Computed values

SrMg₃Si₂ [C2/m], holes by HSE06+SOC → absolute Seebeck coefficient S(T = 300 K) at doping level N = 1e+21 cm⁻³ 4 μV K⁻¹
Cr₅B₂P [I4/mcm] by r2SCAN → ε′(633 nm) 1.6
HfMn₄Ga [F4̄3m] by r2SCAN → Curie–Weiss temperature -1540 K
Ge3Si13 [P1], electrons by HSE06+SOC → highest power factor normalised by the relaxation time at 900 K 77 ×10¹⁰ W/(m K² s)
Pt₃Ag₂Au [P3̄m1], 197Au Mössbauer spectrum by r2SCAN → QS(Au) -0.23 mm/s, Vzz(Au) -2.20 ×10²¹ V/m², gold electric field gradient (EFG) asymmetry parameter 0.00
Ga7AlP8 [F-43m], Ga vacancy, site 4a at 0 0 0 by HSE06 → ε(3+/+) − Ev 0.63 eV, Ec − ε(3+/+) 1.64 eV
TmAcWO₆ [P312], Tm-on-W antisite defect (Tm_W), under the most favorable growth conditions for the defect by r²SCAN with HSE06 band edges → defect formation energy ΔHD,q (q = -1, EF = EV) 6.33 eV, defect formation energy ΔHD,q (q = -2, EF = EV) 7.99 eV, defect formation energy ΔHD,q (q = -3, EF = EV) 9.69 eV
Na2ZnSiO4 [Pc] by r2SCAN → Kurtz–Perry effective second-harmonic generation coefficient dKP 0.23 pm/V, maximum second-order NLO coefficient d for co-polarized fundamental and SH waves 0.37 pm/V, Miller δ 0.053 pm/V
Sr2SnS4 [Ama2] by r²SCAN+rVV10 → root mean square displacement (RMSD) of S along the crystallographic a axis at 298 K 0.114 Å, b-axis RMS displacement of S at 298 K 0.120 Å, S c-axis RMS displacement at 298 K 0.114 Å
Ca₅Au₂ [C2/c], 197Au Mössbauer spectrum by r2SCAN → QS(Au) 1.10 mm/s, Vzz(Au) 9.85 ×10²¹ V/m², gold electric field gradient (EFG) asymmetry parameter 0.56
MgMnFe₂C [P4/mmm] by r²SCAN+SOC → m_orb(Mn) for M ∥ [0.92 −0.92 1] 0.013 Bohr magnetons, m_orb(Fe) for M ∥ [0.92 −0.92 1] 0.056 Bohr magnetons, m_orb(C) for M ∥ [0.92 −0.92 1] -0.003 Bohr magnetons, Mn orbital moment for magnetization along [110] 0.018 Bohr magnetons, Fe orbital moment for magnetization along [110] 0.053 Bohr magnetons, C orbital moment for magnetization along [110] -0.003 Bohr magnetons
Ca₃La₂Ir₂ [C2/m], 193Ir Mössbauer spectrum by r2SCAN → QS(Ir) -3.42 mm/s, Vzz(Ir) -21.6 ×10²¹ V/m², iridium electric field gradient (EFG) asymmetry parameter 0.40
Er3Si5 on AlN(0001) by r2SCAN → interfacial energy per unit area (γ_int) 0.66 J m-2
Pt₆AgIn₈ [R3̄] by r2SCAN → Vzz(Pt) 5.92 ×10²¹ V/m², platinum electric field gradient (EFG) asymmetry parameter 0.70
ZnInGaO4 [R3m], Re on Zn's site by r²SCAN with HSE06 band edges → zero-phonon line energy E_ZPL for capture of an electron by the defect with charge +4 1.75 eV, reorganisation energy λ for electron capture by a centre of charge +4 0.91 eV, mean phonon energy ħω for electron capture at q = +4 82 meV, emission peak energy for radiative electron capture in charge state +4 0.84 eV, emission linewidth at 300 K for electron capture by the +4 charge state 0.67 eV
amorphous Al0.8Hf0.2O1.6 on monolayer WS2 by r2SCAN (remark: a learned potential made the glass; this method failed its lab check) → density of the dielectric 4.668 g/cm3, optical dielectric constant of the insulator 3.088
Tl(0001)/LiGaO₂(100) interface by r²SCAN+rVV10 (remark: this method failed a lab check: a work of adhesion's change between two substrates) → interfacial work of separation 0.38 J m-2, work of adhesion (capped at twice the metal surface energy) 0.38 J m-2, wetting angle θ 101 degrees
CrFe2Pt [I4/mmm] by r²SCAN+SOC → local orbital moment on Fe for spin quantisation along the c axis 0.060 Bohr magnetons, chromium orbital moment m_orb for S ∥ a -0.001 Bohr magnetons, iron orbital moment m_orb for S ∥ a 0.063 Bohr magnetons
monoclinic ZrO₂ [P2₁/c], K interstitial defect (Kᵢ), under the most favorable growth conditions for the defect by r²SCAN with HSE06 band edges (remark: further charges may be stable) → defect formation energy ΔHD,q (q = +1, EF = EV) 1.13 eV, defect formation energy ΔHD,q (q = 0, EF = EV) 5.63 eV
CoNi₆Zn [P4/mmm] by r²SCAN+SOC → magnetic anisotropy energy density 0.49 MJ/m³, magnetic anisotropy energy (MAE) 0.038 meV per magnetic atom, anisotropy field Ba 1.6 T, magnetic hardness parameter κ 1.02, upper limit of the energy product 118 kJ/m³
Cs₂Rb₃OsO₆ [C2/m] by r2SCAN → Vzz(Os) 20.0 ×10²¹ V/m², osmium electric field gradient (EFG) asymmetry parameter 0.11
Ni2Pt8Au [C2/m] by r2SCAN → Vzz(Au) 2.97 ×10²¹ V/m², gold electric field gradient (EFG) asymmetry parameter 0.64
Mn₂Fe₂Ni₂GaAl [P4̄m2] by r²SCAN+SOC → magnetic anisotropy energy density 0.084 MJ/m³, magnetic anisotropy energy (MAE) 0.010 meV per magnetic atom, anisotropy field Ba 0.27 T, magnetic hardness parameter κ 0.42, upper limit of the energy product 108 kJ/m³
NiIrCl₆ [P3̄1c] by r²SCAN+U+rVV10 → Vzz(Ir) 3.14 ×10²¹ V/m², iridium electric field gradient (EFG) asymmetry parameter 0.00
CeIr₂Ge₂ [P4/nmm], 193Ir Mössbauer spectrum by r2SCAN → mean isomer shift δ with respect to metallic iridium 0.15 mm/s
V₅W₄Mn [P4/mmm] by r2SCAN → TC 1280 K
Sr₂ZrO₄ [Pbam], Fe substituting for Zr (Fe_Zr), under the most favorable growth conditions for the defect by r²SCAN with HSE06 band edges (remark: further charges may be stable) → formation energy for EF in the middle of the band gap 0.81 eV
La₂IrCu₃ [Fmmm], 193Ir Mössbauer spectrum by r2SCAN → QS(Ir) 3.48 mm/s, Vzz(Ir) 20.7 ×10²¹ V/m², iridium electric field gradient (EFG) asymmetry parameter 0.76
Ti₂MnRh₃ [Cmmm] by r²SCAN+SOC → magnetic anisotropy energy density 0.048 MJ/m³, magnetic anisotropy energy (MAE) 0.026 meV per magnetic atom
Mg₃BN₃ [P6₃/mmc], N-on-B antisite defect (N_B) by r²SCAN with HSE06 band edges → ε(2+/+) − Ev 0.53 eV, Ec − ε(0/-) 0.13 eV
Bi2Te3 on BiTeCl by r²SCAN+rVV10 with HSE06 band edges (remark: unreliable, as it has next to no gap; this method failed a lab check: barrier for holes) → VBO (BiTeCl relative to Bi₂Te₃) -1.550 eV
CaYCuSeS₂ [Cmcm] by GW (G₀W₀@r²SCAN) → calculated minimum direct energy gap 2.59 eV, Z factor at the valence band edge 0.74, spectral weight of the quasiparticle peak at the CBM 0.79, calculated band gap with SOC 2.51 eV, calculated SOC-corrected minimum direct gap 2.57 eV